First-principles data

Pca2_1 HfO2 (011) slab in vacuum (4 cation layers), P ∥ c, F⁻(ads) on the P+ face and substitutional F_O on the P− face, 1 of each per 37 Å² cell by r2SCAN+rVV10 (remark: not checked against measurements) => surface energy (mean of both faces, relative to the crystal and free HF and H2O at 0 K) 1.16 J/m2, energy relative to the bulk monoclinic (P21/c) phase and free HF and H2O at 0 K 718.5 meV per cation, energy of the crystal that it was cut from relative to the bulk monoclinic (P21/c) phase 44.8 meV per cation, energy change from the bare film (per pair of charges put on the faces, taking up HF and giving off H2O, negative if favorable) -4.463 eV, vacuum level at the polarization's positive face minus that at its negative face 1.89 eV, change in ionisation energy from the bare film (from the bulk band edge, mean of both faces) 1.06 eV
m-Hf0.5Zr0.5O2 (010) slab in vacuum (P21/c, 6 cation layers), alternating planes of hafnium and zirconium, uptake of 2 H2O per 27 Å² cell on each face by r2SCAN+rVV10 (remark: this method missed its lab check) => surface energy (mean of both faces, relative to the crystal and free H2O at 0 K) -0.16 J/m2, energy change from the bare film (per H2O taken up, negative if favorable) -1.534 eV
Pca2_1 ZrO2 (101) slab in vacuum (12 cation layers), P ∥ c, 1×2 cell, 1 O²⁻ moved (P− face → P+ face) per 74 Å² by r2SCAN+rVV10 (remark: not checked against measurements) => surface energy (mean of both faces) 1.96 J/m2, energy relative to the bulk monoclinic (P21/c) phase 412.9 meV per cation, energy of the crystal that it was cut from relative to the bulk monoclinic (P21/c) phase 34.8 meV per cation, vacuum level at the polarization's positive face minus that at its negative face 0.59 eV